[DFT (r2SCAN)] Re_i in amorphous Ni50Ta50, atom relaxed after insertion at the largest voids, unweighted mean over sites (remark: a learned potential made the glass): Q_B(Re) at the TS of the lowest-E_a hop = -1.01 e, Re Bader volume in the transition state for the lowest-barrier migration hop = 19.3 Å³, m_Re at the transition state (TS) of the lowest-barrier hop = 0 Bohr magnetons, d_min(Re–X), X = any atom, at the lowest-energy-barrier saddle point = 2.43 Å
[hybrid DFT (HSE06)] HfZrO4 [Pc], W on Hf's site next to interstitial H, polar orthorhombic phase, Hf and Zr in alternate (001) planes, charge +1, spin 1, about C1 symmetry, nucleus: O with 1 W at 2.07 Å, 2 Zr at 2.14 to 2.26 Å and 1 Hf at 2.24 Å, 2.07 Å from the atom with the most spin: principal component of A(¹⁷O) with the smallest absolute value = -0.34 MHz, principal component of A(¹⁷O) with the second-largest magnitude = -4.87 MHz, ¹⁷O principal hyperfine coupling constant (largest in magnitude) = 5.89 MHz, A_iso^core(¹⁷O) = 1.93 MHz
[collision-limit rate theory on PW6B95-D3(BJ)//ωB97X-D3(BJ)] exchange reaction TiHCl3(g) + AlH3(g) → TiH2Cl2(g) + AlH2Cl(g) (remark: not checked against measurements; no saddle was found, and the real rate may be far lower): log10 rate constant (upper bound, cm3 molecule-1 s-1, 100 °C, high-P limit) = -13.2, log10 rate constant (upper bound, cm3 molecule-1 s-1, 200 °C, high-P limit) = -12.1, log10 rate constant (upper bound, cm3 molecule-1 s-1, 300 °C, high-P limit) = -11.4, log10 rate constant (upper bound, cm3 molecule-1 s-1, 400 °C, high-P limit) = -10.9
[r²SCAN ΔSCF on r²SCAN+rVV10 geometries] bare Ru(0001), Cl atom (bonded to Hf, and to Ru of the surface; one of 2 alike) of intact adsorbed HfCp2Cl2, coverage 0.99 per nm² (remark: not checked against measurements; partly dissociated, with a bond stretched by over 18%): core-level Cl 2p3/2 binding-energy shift (relative to Cl bonded to Hf in gaseous HfCp2Cl2, after adding the adsorbate-free surface's work function) = -0.38 eV, initial-state part of the Cl 2p3/2 shift (relative to Cl bonded to Hf in gaseous HfCp2Cl2, after adding the adsorbate-free surface's work function) = 2.04 eV, final-state (screening) part of the Cl 2p3/2 shift (relative to Cl bonded to Hf in gaseous HfCp2Cl2, after adding the adsorbate-free surface's work function) = -2.42 eV
[hybrid DFT (HSE06)] wurtzite ZnO [P63mc], Mg on Zn's site next to a vacancy of O, net spin 0 μB at charge +2 and 1 μB at charge +1 (remark: one charge is never the lowest (negative U); the pair isn't bound at some charges; from an extrapolated curve; such barriers missed their lab check, and real ones can be far lower): classical electron trapping barrier from configuration-coordinate potential energy curves, defect charge +2 before capture = 0.08 eV, E_b (Marcus), electron capture, q = +2 = 0.10 eV, E_b (Marcus), hole capture, q = +1 = 0.16 eV
[rev-vdW-DF2] SiF4/Ir(100) adsorption system: change in zero-point energy upon adsorption = 0.02 eV, Bader charge on the adsorbate (net) = -0.05 e, adsorption-induced work function change at a coverage of one adsorbate per 1.19 nm² = -0.05 eV, wavenumber of the stiffest harmonic adsorbate mode = 983 cm-1
[binary-encounter-Bethe (BEB) theory on G0W0 levels//ωB97X-D3(BJ)] gaseous Si2F6, name: hexafluorodisilane (remark: not checked against measurements): total ionisation cross section σ_ion for 200 eV electrons = 10.0 Å², total ionisation cross section σ_ion for 500 eV electrons = 6.63 Å², total ionisation cross section σ_ion for 1000 eV electrons = 4.23 Å²
[HSE06 (relaxed in HSE06)] interstitial hydrogen in amorphous indium gallium zinc oxide (In:Ga:Zn = 3:1:1), mean over samples, E_F = E_CBM, vs. ½H2 (remark: a learned potential made the glass; the activation energy is too high, to judge by measurements): combined formation (lowest) and long-range migration energy, E_f + E_b, in the +1 charge state = 0.03 eV
[DFT (r2SCAN)] alpha-alumina [R-3c, #167], complex formed by a gallium dopant on an aluminum site and a hafnium dopant on an aluminum site (Ga_Al–Hf_Al), charge +1, atom: Hf with 6 O at 1.98 to 2.11 Å, part of the defect: ground-state q_Bader(Hf) = 2.62 e
[r²SCAN+rVV10] monoclinic (P21/c) HfO2 with Y on 6.25% of the cation sites and Ta on 6.25% of the cation sites, clamped to the polar phase's (001) plane at 0% biaxial strain, in its own lowest orientation, one quasi-random Hf28Y2Ta2O64 cell (remark: not checked against measurements): energy relative to the polar o-phase (Pca2_1) film = -31.7 meV per formula unit
[DFT (r2SCAN)] amorphous In-Ga-Zn oxide (In:Ga:Zn = 1:2:1), Ga atom (bonded to 4 O; 3.06 Å from the defect) at an O vacancy (charge 0; the missing O was bonded to 2 Ga and 1 Zn; nearest metals Ga at 1.6 Å, Ga at 1.9 Å, Zn at 2.6 Å, Ga at 3.0 Å and Ga at 3.1 Å) (remark: such values missed their lab check; a learned potential made the glass): ⁷¹Ga QCC (C_Q) = 8.8 MHz, EFG asymmetry parameter η = 0.60
[PW6B95-D3(BJ)//ωB97X-D3(BJ)] protolytic cleavage of a ligand from HfF4 by CH3C(O)OH yielding Hf(CH3C(O)O)F3 and HF in the gas phase (remark: the same calculation in ωB97M-V missed its lab check on activation energies; the saddle lies below the separated products): enthalpic barrier at 298 K from infinitely separated reactants along the singlet reaction path = -23.9 kJ mol⁻¹
[r²SCAN on r²SCAN+rVV10 geometries] BSG oxide with a 4:15 B-to-Si atomic ratio (simulation cell Si30B8O72), one CO2 molecule, deepest energy well in a single cell, centered 2.85 Å from the closest atom of the undisturbed matrix, with a closest contact of 2.86 Å between C and O (remark: not checked against measurements; the glass is a bond-switching model): solution energy (relative to the free gas, negative if bound) = -0.19 eV
[DD-RSH-CAM] luzonite Ga0.75Al0.25As [P-43m, #215], silicon dopant on a gallium site (Si_Ga), ordered alloy (remark: this method missed its lab check): maximum stable charge state, q_max = 1 e, lowest thermodynamically stable charge state = 0.00 e
[hybrid DFT (HSE06)] ordered Ga0.25Al0.75P [P-43m, #215], antimony dopant on a gallium site (Sb_Ga), ordered alloy: PL FWHM (300 K, hole capture, initial charge +1) = 0.29 eV
[rev-vdW-DF2] bilayer of H-MoSTe (Te-Mo-S from the bottom) on MoSe2 midway between AbA BcB and AbA CaC stacking, bottom-up stacking notation, uppercase anions, strained into a commensurate 1×1 cell (remark: not checked against measurements): electrostatic potential difference (vacuum above minus vacuum below) = -1311.9 mV
[hybrid DFT (HSE06)] 2H-aluminum nitride, complex formed by a lithium dopant on an aluminum site and a sulfur dopant on a nitrogen site (Li_Al–S_N), charge +1, spin 1, about Cs symmetry, nucleus: S with 3 Al at 2.22 to 2.25 Å and 1 Li at 2.27 Å, part of the defect, 3.03 Å from the atom with the most spin (remark: the isotropic part lacks core polarization): ³³S HFC tensor principal component (smallest in magnitude) = 19.8 MHz, principal component of A(³³S) with the second-largest magnitude = 23.4 MHz, largest-magnitude principal value of the ³³S hyperfine tensor = 35.4 MHz
[DFT (r2SCAN)] GaP (F-43m) with Sn on 1.56% of the Ga sites (3.9×10²⁰ cm⁻³), periodic array of neutral dopants, at the undoped r2SCAN lattice (remark: the same calculation in HSE06 missed its lab check): Δm*_opt/m*_opt due to SOC (rigid-band undoped host, same electron count) = 0.0 %
[DD-r²SCAN] diamond cubic Si [Fd-3m], Au on Si's site next to S on Si's site, in its lowest form at each charge (remark: the spin is unsure): donor level (0/+1) above E_v = 0.52 eV, pressure coefficient of the energy separation from the VBM up to the (+1/0) level = -3 meV/GPa, pressure coefficient of the depth of the (+1/0) charge transition level below the conduction band edge = -14 meV/GPa
[r²SCAN+rVV10 with HSE06 band edges] stibnite antimony trisulfide, cobalt in an interstitial position (Co_i) (remark: a lower state may be missing; such peaks were too low in GaN): peak emission energy E_em for electron capture at charge +2 (if radiative) = 0.46 eV
[DFT (r2SCAN)] 4H-silicon carbide, complex formed by a gallium dopant on a silicon site and fluorine in an interstitial position (Ga_Si–F_i), most favourable atomic arrangement for each defect charge (remark: not checked against measurements): relaxation volume of the defect with charge 0 = 14.3 Å³, dE_f/dε for biaxial strain in the (001) plane, tension positive, q = 0 = -196 meV/%, lowest slope of formation energy vs. tensile strain among defect orientations, uniaxial stress along [100], charge 0 = -93 meV/%, maximum ∂E_form/∂ε over orientations, uniaxial tension along [100] with lateral relaxation, charge state 0 = -72 meV/%
[transition-state theory on RPBE-D3(0) on r²SCAN+rVV10 geometries] one S atom on free-standing graphene with a single C vacancy whose 3 rim atoms are replaced by N (remark: not checked against measurements; bonds of the sheet break open; the atom probably desorbs more easily than it passes; rough, by a factor of ten or more; no tunnelling): lg(k_cross/s⁻¹) for the barrier through the sheet (from the landing site, 25 °C) = -37.3, lg(k_cross/s⁻¹) for the barrier through the sheet (from the landing site, 400 °C) = -9.4
[r²SCAN+rVV10] short-circuited bottom SrRuO3(001) (SrO-terminated) / tetragonal P4mm BaTiO3(001) / top SrMoO3(001) (SrO-terminated) capacitor, 17 cation planes thick, ending in TiO2, cubic perovskite SrRuO3 and cubic perovskite SrMoO3 strained to fit the film, abrupt single-domain model, polarized away from the top interface (remark: not checked against measurements): relative change in out-of-plane lattice spacing from bulk to film center at the same in-plane lattice = -0.3 %, bulk ⟨Δz⟩ (mean out-of-plane polar cation–anion offset) = 0.14 Å
[r²SCAN on r²SCAN+rVV10 geometries] zinc-blende ZnS(110) with one H2S per top-layer Zn, one third dissociated to SH + H, surface S atom (bonded to Zn, and to W of the adsorbate; accepting 2 H bonds from S; 0.2 Å below the adsorbate-free surface's top heavy atom) beside the adsorbed product of the step S-H* + WF6 → S-WF5* + HF, surface coverage 0.82 nm⁻² (remark: the surface is metastable, as it has a lower form; the product may have lower forms; less sure, as electrons probably drifted into a level that the hole pulls down): Bader atomic charge q(S) in the core-hole final state, hole charge counted = -0.50 e